- monolayer of GeS isostructural with SnS, at +2% biaxial strain, uniform polarization reversal at fixed lattice: PBEsol (remark: not checked against measurements) switching barrier 119.74 meV per 4-atom cell
- clean Si(001)-2x1, Sb top layer, neutral As atom on Si's site, 2.36 nm² cell: rev-vdW-DF2//r2SCAN+rVV10 (remark: r2SCAN+rVV10 missed its lab check; includes a rearrangement of the surface) segregation energy from the ninth atomic layer to the third atomic layer (under a dimer row) (negative if favourable) 0.02 eV
- initially bare diamond(100), with symmetric dimers (2×1), after adsorbing 7.9 F per nm², removal of one surface atom as CF2(g), 1.01 nm² cell: rev-vdW-DF2//r2SCAN+rVV10 (remark: not checked against measurements; an upper bound; r2SCAN+rVV10's magnetism here may be an artefact) removal energy (at the easiest site found, with any ligands taken from the surface) 8.20 eV
- monoclinic HfO2 (space group P21/c), interstitial Ni, charge -1, spin 1/2, about C1 symmetry, nucleus: Hf with 7 O at 2.04 to 2.29 Å, 4.24 Å from the atom with the most spin: PBEsol on HSE06 geometries (remark: this charge is never the stable one) net spin on the atom (in its Voronoi cell) 0.032 electrons
- polar orthorhombic (Pca21) ZrO2 with Sr on 3.12% of the cation sites and compensating vacancies on 1.56% of the O sites, (111) film at -2% biaxial strain, one quasi-random Zr31SrO63 cell, uniform polarization reversal through the tetragonal structure: PBEsol (remark: the same calculation in r2SCAN+rVV10 missed its lab check; real films switch at far lower fields) intrinsic coercive field from the path's steepest slope (forward) 7.6 MV/cm, intrinsic coercive field from the path's steepest slope (backward) 6.5 MV/cm
- β-Si3N4(0001) with 6.0 NH2/nm² and 6.0 NH/nm², band of the symmetric N-H stretch of weakly hydrogen-bonded NH2 bonded to Si (4 modes per cell) at the reacting site before the step N-H* + Hf(MeCp)2Me(OMe) → N-Hf(MeCp)2(OMe)* + CH4, 1.5 nm² cell: rev-vdW-DF2 (remark: such values missed their lab check in r2SCAN+rVV10) harmonic wavenumber (intensity-weighted mean) 3391 cm-1
- one Li atom on free-standing monolayer h-BN with a single N vacancy, where it lands from above: r2SCAN+rVV10 Bader charge of Li 0.89 e, Hirshfeld moment of Li 0.00 μB, net spin moment 0 μB, shortest Li-N distance 2.15 Å, shortest Li-B distance 2.18 Å
- Ge-doped polar orthorhombic Hf0.5Zr0.5O2 (Pca2₁) with Ge on 6.25% of cation sites, stress-free, one quasi-random Hf15Zr15Ge2O64 cell, single domain, axis 1 the long one and 3 along the polarization as counted from fluorite: r2SCAN+rVV10 (remark: not checked against measurements) piezoelectric constant d33,f of a clamped film (along c) -4.54 pm/V
- cleavage of the SiF(OH)2–OH bond in gas-phase SiF(OH)3: CCSD(T)//ωB97X-D3(BJ) (remark: not checked against measurements) bond dissociation energy at 0 K 5.94 eV
- gas-phase dissociation SiMe2(OSiMe3)2⁺ → SiMe2(OSiMe3)⁺ + OSiMe3, parent molecule: octamethyltrisiloxane: ωB97M-V//ωB97X-D3(BJ) (remark: not checked against measurements) dissociation energy at 0 K 2.81 eV
- a-In–Ga–Zn–O with cation ratio In:Ga:Zn = 5:1:3, In atom (bonded to 6 O at 2.11 to 2.26 Å), defect-free, quenched sample 1: LAK on r2SCAN geometries (remark: such values missed their lab check, which had only other elements; a learned potential made the glass) quadrupole coupling C_Q of ¹¹⁵In 64 MHz
- a rearranged form of amorphous Al2O3 with OH, after adsorbing 1.8 HF per nm², 1.11 nm² cell: r2SCAN+rVV10 (remark: a rebuilt layer, which a real surface needn't reach; one patch of a glass that a learned potential made) highest occupied level of the slab's upper half (relative to vacuum) -5.87 eV, lowest unoccupied level of the slab's upper half (relative to vacuum) -1.65 eV